Simulation summary

PBE+D3(BJ) gives InGaS2 [P63mc] a calculated bandgap of 1.00 eV.
HSEsol predicts that GaIn<sub>5</sub>NAs<sub>5</sub> [P3m1, no. 156] has a calculated bandgap of 0.00 eV.
PBE predicts that Ta2V3CN4 [I4/mmm] has a calculated bandgap of 0.00 eV.
PBEsol predicts that HfVO4 [Pc] (+1.5% biaxial strain in the (010) plane) has a calculated bandgap of 0.00 eV.
rSCAN gives Ru<sub>9</sub>Re [P-6m2, no. 187] a calculated bandgap of 0.00 eV.
r2SCAN predicts that Cu<sub>3</sub>MnN [P4/mmm, no. 123] (remark: not the ground state) has a calculated bandgap of 0.00 eV.
B3LYP gives cubic Li<sub>3</sub>Sb (+2.4% biaxial strain in the (111) plane, other dimensions held) a calculated bandgap of 1.58 eV. In the lab, unstrained Li3Sb (β, Fm-3m) shows a band gap of 1.25 eV.
r²SCAN+D3(BJ) gives ordered In<sub>0.5</sub>Ga<sub>0.5</sub>S<sub>0.5</sub>Se<sub>0.5</sub> [P-6m2, no. 187] a calculated bandgap of 1.22 eV.